When trigonal B1 Os3 Re1 [P-3m1] is calculated with DFT (r2SCAN), the density is 20.26 g/cm³, the energy above competing phases is 50 meV/atom, the cohesive energy is 7.75 eV/atom and the states at Fermi level is 0.48 per eV per atom.